* MnCoRuGa [F-43m, cubic]: r²SCAN magnetic moment 0.0 μB/atom
* Hf<sub>2</sub>C [Pnma, orthorhombic]: r²SCAN plasma frequency 3.36 eV, rms Fermi velocity 3.64 ×10⁵ m/s, resistivity times mean free path 17.0 ×10⁻¹⁶ Ω m², lowest plasma frequency 2.71 eV, highest plasma frequency 4.36 eV, resistivity times mean free path along best axis 10.4 ×10⁻¹⁶ Ω m²
* Au<sub>3</sub>Ga<sub>2</sub>Bi [Pmmn, orthorhombic]: r²SCAN electrons per atom (filled shells, Bi 6s) 1.9, band centre from the Fermi level (filled shells, Bi 6s) -10.86 eV, electrons per atom (filled shells, Bi 6p) 3.1, band centre from the Fermi level (filled shells, Bi 6p) -3.27 eV
* BaEuI2F2 [P4mm]: r2SCAN+rVV10 sizes of spin moments (with spin-orbit coupling, Eu) 6.77 μB, net spin moment (with spin-orbit coupling) 6.98 μB per formula unit
* Cs<sub>2</sub>Er<sub>2</sub>NpSe<sub>6</sub> [C2/m, monoclinic]: r2SCAN+rVV10 volume 34 Å³/atom
* wadsleyite (Mg<sub>2</sub>SiO<sub>4</sub>) [Imma, orthorhombic]: r²SCAN elastic constant (C44) 111 GPa, elastic constant (C55) 123 GPa, elastic constant (C66) 102 GPa
* YSc<sub>5</sub>Al<sub>4</sub> [P4/mmm, tetragonal]: r²SCAN states at the Fermi level per eV per atom of its element (Y 4d) 1.26, states at the Fermi level per eV per atom of its element (Sc 3d) 0.72, states at the Fermi level per eV per atom of its element (Al 3p) 0.15
* LaAlSn [I4<sub>1</sub>md, tetragonal]: r²SCAN formation energy -0.7 eV/atom
* Cr<sub>2</sub>Pt<sub>9</sub>Ge [P4/mmm, tetragonal]: r²SCAN states at the Fermi level 1.05 per eV per atom
* Ba3CeFe2O8 [P-3m1]: r2SCAN+U nearest neighbours (Fe–O) 1.79 Å, nearest neighbours (Ce–O) 2.23 Å, nearest neighbours (Ba–O) 2.38 Å
* ZrTiSbAs [P6<sub>3</sub>mc, hexagonal]: r²SCAN unscreened plasma energy of free electrons 2.25 eV, least unscreened plasma energy over polarisations 1.98 eV, lowest plasmon 18.09 eV, sunlight absorbed by an opaque piece 48 %, daylight through a 10 nm film 26 %, width of hyperbolic range 0.00 eV
* C13H14BN3O [P1]: r2SCAN+rVV10 energy above hull 272 meV/atom, cohesive energy 4.97 eV/atom, density 1.29 g/cm³
* La<sub>4</sub>Bi<sub>2</sub>O<sub>9</sub> [P1, triclinic]: r²SCAN electrons per atom (filled shells, La 5d) 1.2, band centre from the valence band top (filled shells, La 5d) -2.31 eV, electrons per atom (filled shells, La 4f) 0.2, band centre from the valence band top (filled shells, La 4f) -1.47 eV, electrons per atom (filled shells, Bi 6s) 1.7, band centre from the valence band top (filled shells, Bi 6s) -8.29 eV
* Pd<sub>3</sub>AgB [Pm-3m, cubic]: r²SCAN mean Bader basin volume (Pd) 16.2 Å³, mean Bader basin volume (Ag) 17.0 Å³, mean Bader basin volume (B) 6.3 Å³
* AuGaSe<sub>2</sub> [Cc, monoclinic]: r2SCAN+rVV10 bulk modulus 35 GPa
* C<sub>34</sub>H<sub>26</sub>Co<sub>2</sub>N<sub>8</sub>O<sub>10</sub> [P-1, triclinic]: r2SCAN+rVV10 mean Bader charge (Co) 1.34 e, mean Bader charge (C) 0.45 e, mean Bader charge (O) -1.25 e, mean Bader charge (N) -1.35 e, mean Bader charge (H) 0.20 e